Calculations on the (100) surface of BaPd2Sb2 in P4/nmm (7.1 Å film) with PET-OMat-S (machine-learned potential) yield a surface energy σ of 0.6 J m⁻².

With PET-OMat-S (machine-learned potential), we obtain for the (1 0 0) facet of Ca₃Ag₂Zn in No. 65 (12.8-Å-thick slab) a surface energy σ of 0.5 J m⁻².

Calculations on the (101̄0) facet of CaAg₄ZnGa₂ in No. 166 (5.1-Å-thick slab) with DFT-HSE06 (remark: doubtful: it includes the strain energy of another functional's geometry) yield a surface energy σ of 0.6 J m⁻².

With DFT-HSE06, we obtain for the (112̄0) facet of YNi₄GaAl₂ in No. 166 (10.0-Å-thick slab) (remark: doubtful: it includes the strain energy of another functional's geometry) a surface energy σ of 1.7 J m⁻².

With MACE-MPA-0 (machine-learned potential), we obtain for the (0 1 0) facet of TiAl in No. 51 (17.4-Å-thick slab) a surface energy σ of 1.5 J m⁻².

With HISS, we obtain for the (100) surface of CuClI in P-1 (12.1 Å film) (remark: doubtful: it includes the strain energy of another functional's geometry) a surface energy σ of 0.3 J m⁻².

Calculations on the (112̄0) facet of PtBi₂Se in No. 166 (4.0-Å-thick slab) with HISS (remark: doubtful: it includes the strain energy of another functional's geometry) yield a surface energy σ of 0.2 J m⁻².

With DFT-r2SCAN, we obtain for the (1 1 0) facet of Hf₂TaRu in No. 123 (4.5-Å-thick slab) a surface energy σ of 2.0 J m⁻².

Calculations on the (1 0 0) facet of Cs₂MgI₄ in No. 139 (14.5-Å-thick slab) with HSE03 (remark: doubtful: it includes the strain energy of another functional's geometry) yield a surface energy σ of 0.1 J m⁻².

With DFT-PBEsol, we obtain for the (1 0 1) facet of Hf₄FeSi in No. 124 (6.1-Å-thick slab) a surface energy σ of 2.2 J m⁻².

Calculations on the (0 1 0) facet of TiAu₂Zn₂ in No. 63 (8.6-Å-thick slab) with HSEsol (remark: doubtful: it includes the strain energy of another functional's geometry) yield a surface energy σ of 1.3 J m⁻².

Calculations on the (112̄0) facet of Co₅Cu in No. 187 (7.4-Å-thick slab) with MACE-MPA-0 (machine-learned potential) yield a surface energy σ of 2.4 J m⁻².